{"compound": "Pa₃InO₈", "space_group": "R3̄m", "method": "r²SCAN+rVV10", "formation energy from the elements [eV atom⁻¹]": -3.42}